rev-vdW-DF2 on r²SCAN+rVV10 geometries gives the reaction Si-O + HF → Si-F + H-O of one molecule with one Si-O bond in amorphous SiO2 (at one 1.62 Å bond picked as typical, with the attacked Si bonded to 4 O, and the leaving O to 2 Si at an angle of 128° to the bond) (remark: barely checked against measurements; a learned potential made the glass; probably about 0.2 eV too low, to judge by coupled cluster on molecules) a transition-state energy (relative to the free gas and the empty glass) of 0.90 eV and an activation barrier (from the molecule's lowest state beside the bond) of 1.16 eV.